Computed values

MoSiC₂ (R3m, #160) by r2SCAN meta-GGA -> DOS within ~0.2 eV of E_F 0.365 states/eV per atom, mean Fermi speed 3.177 10⁵ m/s
WMoCu₃Al₃ (Pmm2, #25) by DFT-LDA -> DOS within ~0.2 eV of E_F 0.522 states/eV per atom
CuGaAsCl, sheet by RPBE -> DOS within ~0.2 eV of E_F 0.513 states/eV per atom
hexagonal MoP, +2.4% biaxial strain in (0001), no Poisson relaxation by optB88-vdW -> DOS within ~0.2 eV of E_F 0.476 states/eV per atom, mean Fermi speed 5.255 10⁵ m/s, strain-induced change in total energy 23.02 meV per atom, mean in-plane stress σ_∥ (positive = tensile) 9.420 GPa
Nb₂S₃Se, atomically thin sheet by r2SCAN meta-GGA -> DOS within ~0.2 eV of E_F 0.724 states/eV per atom
TiSi (Cmmm, #65), +3% biaxial strain in (001), no Poisson relaxation by DFT-LDA -> DOS within ~0.2 eV of E_F 0.611 states/eV per atom, strain-induced change in total energy 21.93 meV per atom, mean in-plane stress σ_∥ (positive = tensile) 8.127 GPa
cubic perovskite SrNbO₃ (Pm3̄m, #221), +1.5% biaxial strain in (110), no Poisson relaxation by DFT (PBE) -> DOS within ~0.2 eV of E_F 0.260 states/eV per atom, strain-induced change in total energy 6.757 meV per atom, mean in-plane stress σ_∥ (positive = tensile) 5.518 GPa
Ti₂S₃Se (P3m1, #156) by optB88-vdW -> DOS within ~0.2 eV of E_F 0.195 states/eV per atom
Co (Fd3̄m, #227) by DFT (PBEsol) -> DOS within ~0.2 eV of E_F 1.172 states/eV per atom, spin polarization around the Fermi energy -70.71 %, maximum spin magnetic moment on a single atom 1.820 Bohr magnetons [experiment: Co (phase not stated): ordered moment 1.71 μB (for Co, net of 3d and 4s parts, neutron diffraction)]
FeTi₂CSn (P4/mmm, #123), using the FeMn₂CSn cell parameters by DFT (PBE) -> DOS within ~0.2 eV of E_F 0.896 states/eV per atom, spin polarization around the Fermi energy 2.17 %, maximum spin magnetic moment on a single atom 0.829 Bohr magnetons
PtAgCu₂ (R3̄m, #166), +1.6% strain along the [0001] axis, no transverse cell relaxation by DFT (PBE) -> DOS within ~0.2 eV of E_F 0.374 states/eV per atom, uniaxial stress (tension positive) 3.470 GPa
CoNi₂Si₆ (P3̄m1, #164), biaxially strained by -1.5% in the (0001) plane by r2SCAN+rVV10 -> DOS within ~0.2 eV of E_F 0.121 states/eV per atom, strain-induced change in total energy 6.744 meV per atom, mean in-plane stress σ_∥ (positive = tensile) -6.168 GPa
PtCu₅ (C2/m, #12), +1% strain along the [001] axis, no transverse cell relaxation by WC -> DOS within ~0.2 eV of E_F 0.316 states/eV per atom, strain-induced change in total energy 1.192 meV per atom, uniaxial stress (tension positive) 2.902 GPa
Bi₂FeAlO₆ (Fm3̄m, #225) by DFT (PBE) (remark: doubtful) -> DOS within ~0.2 eV of E_F 0.430 states/eV per atom, spin polarization around the Fermi energy -97.16 %, maximum spin magnetic moment on a single atom 0.889 Bohr magnetons
WV₃Si₂Ge₂ (Pm, #6), +4.5% shear deformation between [010] and [100] by DFT-LDA -> DOS within ~0.2 eV of E_F 0.629 states/eV per atom
Mn5FeSn2 (Amm2), +2.4% biaxial strain in the (010) plane, other dimensions held by rev-vdW-DF2 -> DOS within ~0.2 eV of E_F 0.967 states/eV per atom, spin polarization around the Fermi energy 8.53 %, maximum spin magnetic moment on a single atom 1.877 Bohr magnetons